Sc3LuO6 in P3m1, no. 156
functional: DFT-PBEsol
remark: without LO-TO splitting
top optical phonon: 598 cm⁻¹

BaSrGe in F-43m, no. 216
functional: GLLB-SC
mean electron mass: 1.05 electron masses

NbP2 in P6/mmm, no. 191
functional: DFT-PBEsol
density of states within about 0.2 eV of the Fermi level: 0.649 states/eV per atom
mean Fermi velocity: 6.589 10⁵ m/s

BaTiP2 in R-3m
functional: vdW-DF-C09
energy of formation: -1.06 eV per atom

YVSe4 in I41/amd
functional: DFT-PBEsol
calculated smallest direct gap: 0.384 eV

Hf2TiIr9 in P-3m1, no. 164
functional: PET-OMAD-S (machine-learned potential)
bulk modulus: 280 GPa

SrGe2Br5Cl in Cm
functional: hybrid DFT (HSE06)
remark: doubtful: it includes the strain energy of another functional's geometry
energy of formation: -1.19 eV per atom

Pt6InSi in P4/mmm, no. 123
functional: DFT (LDA)
remark: doubtful: it includes the strain energy of another functional's geometry
energy of formation: -0.38 eV per atom

Cu4Sn in I4/m
functional: optB86b-vdW
volume: 13.7 Å³ per atom

CaPtGeSi2 in I4mm
functional: PET-OMat-S (machine-learned potential)
volume: 18.8 Å³ per atom

TiTaAl2 in Pmmm, no. 47
functional: DFT (LDA)
volume: 15.6 Å³ per atom

PtCu2Al2 in Cm, no. 8
functional: r2SCAN+rVV10+SOC
energy of formation: -0.52 eV per atom

In2BiSbS6 in Pmn21, no. 31
functional: r2SCAN+D3(BJ)-ATM
energy of formation: -0.65 eV per atom

CrMn2Ni in Fm-3m, no. 225
functional: DFT (LDA)
remark: doubtful
energy of formation: 0.14 eV per atom

Ca2MgPAs in Cmc21, no. 36, +2.4% equibiaxial strain in (010), other strain components zero
functional: PET-OMat-S (machine-learned potential)
energy relative to the unstrained cell: 9.578 meV/atom
mean in-plane stress, positive in tension: 2.454 GPa

Ti2VMoSi4 in Pmm2, no. 25
functional: DFT-PBEsol
density of states within about 0.2 eV of the Fermi level: 0.564 states/eV per atom